Computed values

interstitial H near the interface of amorphous HfO2 on monolayer MoS2 (5.9 Å into the amorphous HfO2 from interface 2, bonded to 1 O at charge +1, bonded to 2 Hf at charge -1) was studied in r2SCAN+rVV10 (remark: one site in one model; shallow levels aren't counted), where its most stable charge state from VBM to CBM of ML MoS2 equals 1 e.